Simulation summary

crystal, symmetry, method, formation energy [eV per atom]
Ni2Co2SeS7, Pm, r2SCAN, -0.40